Computed values

orthorhombic HfMoN2 (Pnma), (100) slab, film 13.6 angstroms in thickness
functional: vdW-DF2
work function Φ: 4.77 eV

monoclinic MgPt2Si2 (C2/m), (010) slab, film 6.8 angstroms in thickness
functional: DFT (PBEsol)
work function Φ: 4.66 eV

rhombohedral MgCo4Ga3 (R-3m), (11-20) slab, film 8.1 angstroms in thickness
functional: DFT (PBEsol)
work function Φ: 4.65 eV

orthorhombic PtSi2 (Pnnm), (110) slab, film 12.3 angstroms in thickness
functional: DFT-LDA
work function Φ: 4.73 eV

Pd2Te, (001) slab, approximately 12 Å thick, with Ag on the outermost Pd sites
functional: DFT-LDA
work function Φ: 4.36 eV

hexagonal Sc3Zr (P-6m2), (11-20) slab, film 6.5 angstroms in thickness
functional: r2SCAN meta-GGA
work function Φ: 3.12 eV

Ni3AgSn3 (Cm), (010) surface, 4.1 Å film
functional: r2SCAN+rVV10
work function Φ: 4.56 eV

TiSn2S6, substitutional vanadium on the Sn site in a sheet, V doping level: 12.5%
functional: DFT (PBEsol)
work function Φ: 6.10 eV

tetragonal PtZn3 (I4/mmm), (100) slab, film 7.6 angstroms in thickness
functional: DFT (PBEsol)
work function Φ: 4.42 eV

CaCuP2, (100) slab, thickness t ≈ 10 Å (ordered-cell indices)
functional: HSEsol
work function Φ: 3.93 eV

hexagonal RhPdAs (P-62m), (10-10) slab, film 16.7 angstroms in thickness
functional: HSE06 hybrid DFT
work function Φ: 4.68 eV

orthorhombic Pd5Zn2Si (Pbam), (100) slab, film 8.1 angstroms in thickness
functional: r2SCAN+D3(BJ)
work function Φ: 4.46 eV

Ti2InN (R3m), (11-20) surface, 7.6 Å film
functional: DFT-LDA
work function Φ: 3.65 eV

cubic HfMnIrRh (F-43m), (110) slab, film 6.6 angstroms in thickness
functional: HSE06 hybrid DFT
work function Φ: 4.41 eV

orthorhombic TiGe (Cmcm), (001) slab, film 5.5 angstroms in thickness
functional: DFT (PBEsol)
work function Φ: 4.05 eV

SrRuSn3 (I4mm), (100) surface, 7.2 Å film
functional: DFT (PBEsol)
work function Φ: 3.96 eV

Ta2AuAl (P4mm), (110) surface, 6.0 Å film
functional: HSE06 hybrid DFT
work function Φ: 4.56 eV

tetragonal AgAl3 (P4/nmm), (100) slab, film 8.6 angstroms in thickness
functional: HISS
work function Φ: 3.96 eV

orthorhombic AgCuAu2Sn2 (Cmme), (110) slab, film 5.3 angstroms in thickness
functional: DFT (PBEsol)
work function Φ: 4.53 eV

tetragonal PtCu3 (I4/mmm), (100) slab, film 7.4 angstroms in thickness
functional: r2SCAN+D3(BJ)+SOC
work function Φ: 4.82 eV

La2Au6Al (P-3m1), (11-20) surface, 9.4 Å film
functional: DFT (PBEsol)
work function Φ: 4.30 eV

Ti3WRu2 (P4/mmm), (110) surface, 6.5 Å film
functional: r2SCAN+SOC
work function Φ: 4.66 eV

orthorhombic Pd5Ag3 (Fmmm), (110) slab, film 9.1 angstroms in thickness
functional: HSE06 hybrid DFT
work function Φ: 4.98 eV

Ru5Ir4 (I4/mmm), (100) surface, 16.1 Å film
functional: r2SCAN meta-GGA
work function Φ: 4.52 eV

monoclinic Pt5PdCu6 (P2/m), (001) slab, film 19.5 angstroms in thickness
functional: r2SCAN+D3(BJ)-ATM
work function Φ: 5.29 eV

Sc4Co2Cu (R-3m), (0001) surface, 14.1 Å film
functional: SG4
work function Φ: 2.73 eV

tetragonal Gd2CoAl4Ge2 (I4/mmm), (101) slab, film 8.0 angstroms in thickness
functional: vdW-DF2
work function Φ: 4.10 eV

tetragonal MgSc2Fe (P4/mmm), (110) slab, film 4.4 angstroms in thickness
functional: DFT-LDA
work function Φ: 3.33 eV

rhombohedral ordered In0.5Ga0.5As (R-3m), (11-20) slab, film 9.6 angstroms in thickness
functional: HSE06 hybrid DFT
work function Φ: 4.81 eV

RuIr2Co2, (0001) film, about 10 Å thick (on the ordered crystal's own axes)
functional: optB86b-vdW
work function Φ: 5.64 eV

hexagonal MgCuP (P63mc), (10-10) slab, film 3.4 angstroms in thickness
functional: HSE06 hybrid DFT
work function Φ: 3.90 eV

tetragonal BaSr2CaSb2O (I4mm), (100) slab, film 12.3 angstroms in thickness
functional: r2SCAN meta-GGA
work function Φ: 2.88 eV